Calculated properties

With r²SCAN, we obtain for ScHf3Zr2N6 [C2/m] an elastic constant (C11) of 524 GPa, an elastic constant (C12) of 123 GPa, an elastic constant (C13) of 127 GPa, an elastic constant (C22) of 475 GPa, an elastic constant (C23) of 193 GPa and an elastic constant (C33) of 461 GPa.
With r²SCAN, we obtain for BaIr$_{12}$B$_{6}$ [R-3m] an elastic constant (C11) of 388 GPa, an elastic constant (C12) of 242 GPa, an elastic constant (C13) of 193 GPa, an elastic constant (C33) of 440 GPa, an elastic constant (C44) of 119 GPa and an elastic constant (C14) of -18.4 GPa.
With r²SCAN, we obtain for ZrMn$_{2}$P$_{2}$ [I4/mmm] an elastic constant (C11) of 273 GPa, an elastic constant (C12) of 91.0 GPa, an elastic constant (C13) of 91.4 GPa, an elastic constant (C33) of 161 GPa, an elastic constant (C44) of 81.0 GPa and an elastic constant (C66) of 116 GPa.
Calculations on CuGeAsSe [R3m] with r²SCAN yield an elastic constant (C11) of 111 GPa, an elastic constant (C12) of 55.0 GPa, an elastic constant (C13) of 40.3 GPa, an elastic constant (C33) of 142 GPa, an elastic constant (C44) of 31.8 GPa and an elastic constant (C14) of -8.2 GPa.